Formula, Space group, System, Functional, Calculated VBM–CBM gap [eV]
ordered GaSe₀.₅S₀.₅, "P3m1, trigonal", "nanosheet, 2 layers thick", HSE06@PBE, 2.45